formula; space group; system; theory; result
Mg4MnO5(31-2) slab; C2/m; top layer Mg4MnO5, then Mg4MnO5, from the bulk band edges; HSE06; electron affinity 0.2 eV
CuV3O8; P-1; (010) surface, ending in VO over O; r²SCAN; surface energy per unit area 0.2 J/m2